AlGa2In2N6Sc (Cm), uniaxially strained by +1% along [001]; PBE; calculated lowest direct band-gap energy E_dir 1.424 eV